PBE0@PBE gives Au<sub>6</sub>CdZrSe<sub>4</sub>S<sub>2</sub> (#1) a calculated band-gap energy of 1.65 eV.

GGA-PBEsol predicts that chalcopyrite-type ZnSnSb<sub>2</sub>(110) surface (4.5 Å thin film) has an electron affinity (EA) of 4.32 eV.

SevenNet-l3i5 (machine-learned potential) gives the (100) surface of SiGe (I-4m2) (5.9 Å film, hydrogen-capped) a surface energy referenced to the bulk and molecular H<sub>2</sub> of 0.301 J/m^2.

GGA-PBEsol gives EuMg<sub>2</sub>Bi<sub>2</sub>(0001) surface (#164) (7.6 Å thin film) a specific surface energy of 0.55 J/m^2.

r2SCAN+D3(BJ)-ATM predicts that a lithium substitutional on gold (Li<sub>Au</sub>) in Mo<sub>6</sub>IrAu (#200) (on 1 of 4 sublattice sites) has an energy of substitution of 0.27 eV.

SevenNet-0 (machine-learned potential) gives a neutral ruthenium vacancy (V<sub>Ru</sub>) in Heusler TiRu<sub>2</sub>Al (#225) (32-atom simulation cell, with respect to the elemental phases) an E<sub>f</sub> of 1.80 eV.

BLYP predicts that a nitrogen substitutional on oxygen (N<sub>O</sub>) (next to 1 Fe and 1 Ta) in Ba<sub>2</sub>FeTaO<sub>6</sub> (#123) (16.7% N doping) has a density of states within about 0.4 eV of the Fermi energy of 0.187 states/eV per atom, a spin polarisation of the electronic states near the Fermi level of -43.66 %, a net μ<sub>spin</sub> per cell of 3.279 μ_B and a maximum site-projected spin moment of 2.679 μ_B.

DFT-LDA gives a two-dimensional (2D) nanosheet of Bi<sub>2</sub>Sb<sub>2</sub>SeTe<sub>5</sub> (#6) (2-layer stack) (remark: doubtful) a valence band maximum below the vacuum level of 4.99 eV.